Within r²SCAN molecular dynamics, the recoil ejection of O from the surface of α-cristobalite SiO2(101) at a coverage of 4.9 Cl/nm² (single trajectory, O bonded to 2 Si atoms of the slab and 1.87 Å lower than the highest atom, given 11.28 eV of kinetic energy along the outward normal, 1.63 nm² supercell, T = 0 K) is found to have a ΔE_pot(t = 4.75 fs) of 1.93 eV, a ΔE_pot(t = 10.37 fs) of 5.64 eV, a ΔE_pot(t = 18.59 fs) of 8.46 eV, a ΔE_pot(t = 28.8 fs) of 9.07 eV, a ΔE_pot(t = 45.35 fs) of 9.75 eV and a ΔE_pot(t = 66.35 fs) of 9.98 eV.